Formula  Symmetry  Method  Computed VBM–CBM gap [eV]
Cs$_4$I$_3$F  Pm$\bar{3}$m, No. 221  MVS  4.51